Calculated properties

vdW-DF-cx run on Lu2Te6Tl (I4/mmm) finished: magnetization M = 0.00 μ_B/atom
r2SCAN+rVV10 run on Sc2InC (P63/mmc) finished: density = 4.89 g/cm^3, decomposition energy (negative if stable) = 6 meV/atom, atomisation energy per atom = 5.39 eV per atom, total DOS at the Fermi energy = 0.26 per eV per atom
r2SCAN+rVV10 run on BiCl2CsF2 (Cmcm) finished: lowest zone-centre optical mode frequency = -26 cm^-1, highest Γ-point phonon frequency including LO–TO splitting = 560 cm^-1
r2SCAN meta-GGA run on Al2BLaOs2 (P4/mmm) finished: formation energy = -0.59 eV per atom